ZrCoGe [Pnma, orthorhombic], (210)-oriented surface by DFT-r2SCAN → E_surf 1.88 J/m²
SrZn₂Sb₂ [P4/nmm, tetragonal], (101)-oriented surface by r2SCAN+rVV10 → E_surf 0.55 J/m²
TlPbZrTaO₆ [Pmn2₁, orthorhombic], (101)-oriented surface by DFT-r2SCAN → E_surf 0.82 J/m²
NiTe [R3m, rhombohedral], (41-50)-oriented surface, spin polarization neglected by DFT-r2SCAN → E_surf 0.52 J/m²